First-principles data

HfY2Mg3 [P4/mmm] | DFT (PBEsol) | E_form: 0.03 eV atom⁻¹
Ga2CrS4 [P-3m1], +1.5% (0001) biaxial strain | hybrid DFT (HSE06) | net spin moment: 0.57 μB/atom